{"formula": "Tl5OCl2F", "sg": "Cmc2_1, #36", "xc": "r2SCAN+rVV10", "Cl 3p PDOS per atom integrated over occupied states": 5.4, "occupied Cl 3p band center relative to the valence band maximum [eV]": -2.70, "F 2p PDOS per atom integrated over occupied states": 5.6, "occupied F 2p band center relative to the valence band maximum [eV]": -4.31}